Computed values

compound, symmetry, method, result
CuSc2B4O10, P21/c, r2SCAN meta-GGA, rms displacement along one axis at 0 K (Cu) 0.039 Å; rms displacement along one axis at 0 K (Sc) 0.041 Å; rms displacement along one axis at 0 K (B) 0.048 Å; rms displacement along one axis at 0 K (O) 0.049 Å
rubidium manganate, Pnma, r2SCAN+U, rms displacement along one axis at 0 K (Rb) 0.053 Å; rms displacement along one axis at 0 K (Mn) 0.045 Å; rms displacement along one axis at 0 K (O) 0.076 Å
NaDyS2, R-3m, r2SCAN meta-GGA, rms displacement along one axis at 0 K (Na) 0.071 Å; rms displacement along one axis at 0 K (Dy) 0.034 Å; rms displacement along one axis at 0 K (S) 0.051 Å
HfTa3C4, Pm-3m, r2SCAN meta-GGA, rms displacement along one axis at 0 K (Hf) 0.025 Å; rms displacement along one axis at 0 K (Ta) 0.027 Å; rms displacement along one axis at 0 K (C) 0.050 Å